DFT results

Task: estimate the DFT (PBEsol) result for Sc5PtAu4(110) (space group P4/mmm) (7.1 Å thick film).
Answer: work function 3.63 eV

Task: estimate the hybrid DFT (HSE06) result for PdNi(11-20) (space group P3m1) (4.0 Å thick film) (remark: doubtful).
Answer: work function 4.38 eV